First-principles data

[RPBE] diffusion of the Ti self-interstitial along the coincidence interface of C54 TiSi2(001) with Ru(0001), matched at 1:3 surface cells, rotated by 29.9°, Ru strained by 2% and 1.4%, with a the shortest axis and c the longest (remark: the same calculation in r2SCAN missed its lab check; an idealized interface; metastable, as the host can rebuild around the defect; the defect's lowest form includes an antisite, and might come apart): segregation energy from the same defect in bulk TiSi2 (negative if bound) = -0.54 eV
[RPBE] diffusion of the Si vacancy along the coherent interface of C54 TiSi2(001) with O-terminated α-quartz SiO2(0001), matched at 1:1 surface cells, rotated by 0.1°, SiO2 strained by -2.9% and -3.4%, with a the shortest axis and c the longest (remark: the same calculation in r2SCAN missed its lab check; an idealized interface): segregation energy from the same defect in bulk TiSi2 (negative if bound) = -2.43 eV